According to HSE06@PBE, BaPbZr2O6 (Pmm2) (+3% biaxial strain in the (001) plane) has a computed band gap of 4.59 eV. According to MACE-MPA-0+D3(BJ) (machine-learned potential), rhombohedral Al₂InGaO₆ (R3, rhombohedral) has an atomic volume of 9.9 A^3/atom. At the PBEsol level, cubic Na₃BiSe₄ (I4̄3m, cubic) (remark: doubtful) shows a ν_VRH of 0.416, a S-wave velocity of the polycrystalline material of 0.886 km/s and a Debye temperature ΘD from the average sound velocity of 101.5 K. According to PBE, trigonal Pb₂GeS₃ (P3̄m1, trigonal) (under biaxial strain of +2.4% in the (0001) plane) has an atomic volume of 25.2 A^3/atom. At the LDA level, PbSn2O3 (P4/nmm) (+1.5% uniaxial strain along [001], other dimensions held) shows a computed Eg^dir of 1.335 eV. At the LDA level, rhombohedral PbBi₂ZrO₆ (R3, rhombohedral) (R3-ordered, unlike-pair fraction 100%) shows a unit cell dimension a of 5.980 Å, a length of lattice vector c of 14.61 Å, a mass density of 8.947 g/cm³ and a mean nearest-neighbor separation of 2.175 Å. At the WC level, a sheet of Sn₂CO₂ (isotropic in-plane strain of +6%) shows an E_vac − E_CBM of 6.25 eV. At the GLLB-SC level, monoclinic ScGa₂BP₄ (Pm, monoclinic) (pressure: 8 GPa) shows an orientationally averaged effective hole mass (harmonic average) of 0.589 m₀. At the PET-OMat-S (machine-learned potential) level, K4PtNi (R-3m) shows an atomic volume of 38.4 A^3/atom. According to HSE06, a sheet of ZrSnS₄ (same cell size and shape as ZrSnSe₄) has a computed band gap of 1.28 eV. According to PET-OMat-S (machine-learned potential), MgGdFe4 (F-43m) (remark: not the ground state) has a Voigt–Reuss–Hill shear modulus of 47.46 GPa, a Young's modulus E in the Hill approximation of 111.8 GPa, a c11 of 110.5 GPa, a c12 of 31.39 GPa, a c44 of 53.59 GPa and a ν_VRH of 0.177. According to PBEsol, GeSb2Se2Te2 (Imm2) has an E_f of -0.08 eV per atom.